bare CoSi2(111), ending in a Si-Co-Si trilayer, surface Co atom (bonded to 7 Si, and to O of the adsorbate; 0.5 Å below the adsorbate-free surface's top heavy atom; one of 2 alike) beside intact adsorbed O3, coverage 0.91 per nm² by RPBE ΔSCF on r2SCAN+rVV10 geometries (remark: its lab check passed, but had no case like this; at best metastable, as a reacted form is lower) => Co 2p3/2 CLS relative to the substrate component -0.24 eV
bare (0001)-oriented cobalt surface, surface Co atom (bonded to 9 Co, and to 2 F of the adsorbate; 0.1 Å above the adsorbate-free surface's top heavy atom) beside reacted ClF3 (split into Cl (on Co) and 3 × F (on Co)), coverage = 1.19/nm2 by PBEsol ΔSCF on r2SCAN+rVV10 geometries (remark: its lab check passed, but had no case like this; other products may be lower; about the mean of a spin-split line) => Co 2p3/2 CLS relative to the substrate component -0.15 eV